Computed values

compound; symmetry; functional; ΔHf [eV/atom]
Bi2HgTe4; R-3m; rev-vdW-DF2; -0.2
Th₂N₂Se; P-3m1, No. 164; r²SCAN; -2.2
RbFeZnAs2; I-4m2; r²SCAN; -0.4
NaLi₂PdH₃; P4/mmm, No. 123; r²SCAN; -0.4